[PBEsol ΔSCF on r2SCAN+rVV10 geometries] α-quartz SiO2(0001) surface at a geminal hydroxyl coverage of 9.7 nm⁻², C atom (in C12H33HfN4; bonded to 3 H and C; C-C 1.53 Å; one of 3 alike) of reacted Hf(NEtMe)4 (turned into C12H33HfN4 (with H from the slab, on O)), coverage 0.70 per nm² (remark: its lab check passed, but had no case like this; other products may be lower): core-level C 1s binding energy (from the vacuum level of the adsorbate-free surface, calibrated to one measured line) = 290.02 eV
[HSE06 ΔSCF on r2SCAN+rVV10 geometries] hydroxylated monoclinic HfO2(-111) surface (2.3 terminal OH/nm², 2.3 bridging OH/nm²), C atom (in C5H13O2Si; bonded to 3 H and C) of the adsorbed product of the step O-H* + Si(nPr)(OMe)3 → O-Si(nPr)(OMe)2* + MeOH, coverage 0.76 per nm² (remark: its lab check passed, but had no case like this; the product may have lower forms): core-level C 1s binding energy (from the vacuum level of the adsorbate-free surface, calibrated to one measured line) = 289.95 eV
[RPBE ΔSCF on r2SCAN+rVV10 geometries] O(2×2)/Ru(0001) surface with hcp-site O at 1/4 ML coverage, C atom (in CF; bonded to F, and to 3 Ru of the surface) of reacted CF2 (split into CF (on Ru) and F (on Ru)), coverage 0.99 per nm² (remark: its lab check passed, but had no case like this; other products may be lower): core-level C 1s binding energy (from the Fermi level, calibrated to one measured line) = 285.01 eV
[r2SCAN ΔSCF on r2SCAN+rVV10 geometries] bare alpha-Al2O3 (0001), C atom (in CH3Zn; bonded to 3 H and Zn) of reacted ZnMe2 (split into CH3Zn (on O) and CH3 (on Al)), coverage 0.73 per nm² (remark: its lab check passed, but had no case like this; other products may be lower): core-level C 1s binding energy (from the vacuum level of the adsorbate-free surface, calibrated to one measured line) = 288.01 eV
[r2SCAN ΔSCF on r2SCAN+rVV10 geometries] clean Mo(110), C atom (bonded to O and Mo, and to 3 Mo of the surface; C-O 1.25 Å, C-Mo 2.26 Å, C-surface Mo 2.07 to 2.62 Å) of intact adsorbed Mo(CO)6, coverage 0.89 per nm² (remark: its lab check passed, but had no case like this; partly dissociated, with a bond stretched by over 18%): core-level C 1s binding energy (from the Fermi level, calibrated to one measured line) = 284.92 eV
[PBEsol ΔSCF on r2SCAN+rVV10 geometries] pristine RuAl (110) facet, C atom (in C2H5O; bonded to 2 H, O and C) of reacted Si(OEt)4 (split into C6H15O3Si (on Al and Ru) and C2H5O (on Al and Ru)), coverage 1.00 per nm² (remark: its lab check passed, but had no case like this; other products may be lower): core-level C 1s binding energy (from the Fermi level, calibrated to one measured line) = 285.92 eV
[HSE06 ΔSCF on r2SCAN+rVV10 geometries] pristine AlN (10-10) facet, C atom (bonded to 3 H and Ga; one of 2 alike) of intact adsorbed GaMe3, coverage 1.08 per nm² (remark: its lab check passed, but had no case like this; partly dissociated, with a bond stretched by over 18%; at best metastable, as a reacted form is lower): core-level C 1s binding energy (from the vacuum level of the adsorbate-free surface, calibrated to one measured line) = 288.43 eV
[r2SCAN ΔSCF on r2SCAN+rVV10 geometries] adsorbate-free Si(100) with buckled Si-Si dimers in a p(2×2) arrangement, C atom (bonded to 3 H and Si; one of 3 alike) of intact adsorbed SiMe3Cl, coverage 0.85 per nm² (remark: its lab check passed, but had no case like this; at best metastable, as a reacted form is lower): core-level C 1s binding energy (from the vacuum level of the adsorbate-free surface, calibrated to one measured line) = 289.87 eV